First-principles data

Compound	Symmetry	Theory	Shear modulus (Hill average) [GPa]	Young's modulus (Hill average) [GPa]	Highest zone-centre vibration of the computed cell [cm⁻¹]	Energy of mixing from SrRh2Sn2 and CaRh2Sn2 in the I4/mmm structure [meV/atom]	Poisson's ratio (Hill average)	Longitudinal speed of sound in a polycrystal [km/s]
SrCaRh₄Sn₄	Cmmm, orthorhombic	PET-MAD-S 1.6 (machine-learned potential)	30.81	81.59	224.8	2.256	0.324	3.960